DFT results

At the r2SCAN level, trigonal Zr₄CSb₂As (space group P-3m1, trigonal) shows an ε_2 at 3 eV excluding the intraband (Drude) term of 13 and an ε_2 at 5 eV excluding the intraband (Drude) term of 9.5.
At the r2SCAN level, cubic TaCrMnGa (space group F-43m, cubic) shows a tantalum 5d density of states at the Fermi energy per eV per tantalum atom of 0.023, a chromium 3d density of states at the Fermi energy per eV per chromium atom of 0.028, a manganese 3d density of states at the Fermi energy per eV per manganese atom of 0.058, a gallium 4s density of states at the Fermi energy per eV per gallium atom of 0.002 and a gallium 4p density of states at the Fermi energy per eV per gallium atom of 0.004.